Calculated properties

We ran HSE06 on a Re_{Si} center in Co2HfSi2 (space group I4/mmm) (1 in 10) and found that its mean density of states in a window of roughly ±0.4 eV centred on EF is 0.327 states/eV per atom.